Computed values

crystal	space group	system	method	V/N [Å^3/atom]
ordered NbMo1.5W1.5	R-3m	1 + 1 superlattice	DFT-LDA	15.7